Computed values

Calculations on CaYAgZn in F-43m with hybrid DFT (HSE06) (remark: doubtful) yield an avg. Fermi velocity v_F of 5.866 10⁵ m/s.
With HISS, we obtain for CaAuB in No. 187 (remark: doubtful) an avg. Fermi velocity v_F of 6.929 10⁵ m/s.
With AM05, we obtain for PtAgCu in No. 107 (remark: doubtful) an avg. Fermi velocity v_F of 8.064 10⁵ m/s.
With BEEF-vdW, we obtain for In2AgZn in No. 6 (remark: doubtful) an avg. Fermi velocity v_F of 9.883 10⁵ m/s.